When the etch step (*Ge)(*GeH)(*Si)Si(OH) + HF(g) + H2O(g) → (*Ge)(*GeH)(*Si)SiF + H2O(g) + H2O(g) (HF replacing OH, with H2O as the proton's relay) on Si₀.₅Ge₀.₅(100) surface with OH on the Si atom and H on the Ge atom of every dimer, on alternating sides of the dimer row (at the Si that starts bonded to O at 1.66, Si at 2.36, Ge at 2.40 and Ge at 2.47 Å, whose 1.66 Å bond breaks, 1.22 nm² cell) is calculated with HSE06-D3(BJ)//r2SCAN+rVV10 with a ωB97M-V cluster correction (remark: r2SCAN+rVV10 missed its lab check on barriers; one random arrangement of the alloy; the saddle covers only part of the step), the E_a (from the adsorbed state) is 0.58 eV, the ΔE‡ measured from the separated reactants is -0.61 eV, the reverse barrier from the adsorbed products is 0.55 eV and the overall barrier height (greatest energy of any state above any preceding one, desorption steps included) is 0.79 eV.

We ran HSE06 on r2SCAN+rVV10 geometries on antipolar Pbca-Hf₀.₅Zr₀.₅O₂ with 18.8% of the host cations replaced by iron and 4.69% of the oxygen sites left vacant to compensate (stress-free, one quasi-random Hf13Zr13Fe6O61 cell) (remark: not checked against measurements) and found that its HOMO energy relative to the polar Pca2_1 phase, anion-aligned is 0.00 eV and its CBO with respect to the polar Pca21 phase, aligned at the anions is 0.04 eV.

When an O atom (bonded to 1 In, 1 Ga and 2 Zn at 1.86 to 2.13 Å) in In-Ga-Zn oxide (amorphous, 3:1:1 metal atomic ratio) (defect-free, quenched sample 4) is calculated with LAK on r2SCAN geometries (remark: such values missed their lab check; a learned potential made the glass), the ¹⁷O quadrupolar coupling constant C_Q is -1.57 MHz.

When Hf-substituted perovskite SrTiO₃ (1 Hf on Ti sites per 4 formula units) ((110) film at 0% biaxial strain, space group P1) is calculated with r2SCAN+rVV10 (remark: not checked against measurements; for one orientation of the dopants), the fractional contribution of oxygen to the valence band edge is 0.97, the relative contribution of Ti orbitals to the CB edge is 0.92 and the relative contribution of O orbitals to the CB edge is 0.06.